First-principles data

| compound | space group | theory | remark | ΔE (vs. Pm phase) [meV per atom] |
|---|---|---|---|---|
| ordered Si0.5Sn0.5 | Pm-3m, cubic | r2SCAN | doubtful: it includes the strain energy of another functional's geometry | 493.1 |